Simulation summary

SnGaInPt3La3 (Pm) was studied in DFT-HSE06, where its enthalpy of formation equals -1.18 eV/atom. TaNb (R-3m) was studied in optB88-vdW, where its enthalpy of formation equals 0.15 eV/atom. Pt3TaMg2 (P4/mmm) was studied in r2SCAN+SOC, where its enthalpy of formation equals -0.79 eV/atom. Ta3W2Mo (Cmmm) was studied in SevenNet-0 (machine-learned potential), where its enthalpy of formation equals -0.23 eV/atom.